Computed values

According to DFT-PBEsol, monoclinic HfWTi2O8 [Pm] has a length of lattice vector a of 6.394 Å, a length of lattice vector b of 3.963 Å and a unit-cell parameter c of 8.191 Å.
At the PET-MAD-S 1.6 (machine-learned potential) level, tetragonal W2S5O [I4/mmm] shows a highest Γ-point phonon frequency of the simulation cell of 661.6 cm-1.